## Si2N2O (space group Cmc21), Fe on Si's site, charge -2, spin 2, about C1 symmetry, nucleus: O with 1 Si at 1.56 Å and 1 Fe at 1.88 Å, 1.88 Å from the atom with the most spin
HSE06 results
principal component of A(¹⁷O) with the smallest absolute value: -8.14 MHz
oxygen-17 hyperfine interaction tensor eigenvalue with the middle absolute value: -8.81 MHz
oxygen-17 hyperfine interaction tensor eigenvalue farthest from zero: -11.8 MHz
core-polarization contribution to the ¹⁷O isotropic hyperfine coupling constant: 2.22 MHz